- LuOs2Si2 (space group I4/mmm): DFT-LDA average DOS within approximately ±0.4 eV of the Fermi level 0.546 states/eV per atom